v2-sregTM predicts that an ultrathin sheet of BiIn₃Te₆ (P2₁/m, no. 11) (2 layers thick) has an electron affinity (EA) of 4.4 eV.
PBEsol gives an ultrathin sheet of NiC₄N₂H₈O₄ (C2/m, no. 12) (2 layers thick) an electron affinity (EA) of 3.8 eV.
PBEsol+D3 predicts that an ultrathin sheet of 4H-PbI₂ (2 layers thick) has an electron affinity (EA) of 3.7 eV.
r²SCAN+D3(BJ) predicts that an ultrathin sheet of VOF₂ (Imm2, no. 44) (3 layers thick) has an electron affinity (EA) of 6.1 eV.
PBEsol predicts that Al₅As₃Sb₂ (010) (Cm, no. 8) (4.2 Å thick layer) has an electron affinity (EA) of 3.8 eV.
r²SCAN+D3(BJ)-ATM gives SrCa₄O₅ (010) (C2/m, no. 12) (6.8 Å thick layer) an electron affinity (EA) of 1.1 eV.
PBEsol gives the (11-20) surface of KPbP (P63mc) (4.1 Å film) an electron affinity (EA) of 2.2 eV.
r²SCAN predicts that CsRhSe₂ (112̄0) (R3m, no. 160) (5.8 Å thick layer) has an electron affinity (EA) of 3.0 eV.